DFT results

crystal & symmetry & system & functional & remark & result \\
\hline
AlGaAsSb & Pm, no. 6 & - & PBE & - & formation energy from the elements -0.25 eV/atom \\
Al3P2As & P3m1 & (11-20) surface, 9.9 Å film & r2SCAN & doubtful: it includes the strain energy of another functional's geometry & surface energy σ 0.96 J m-2 \\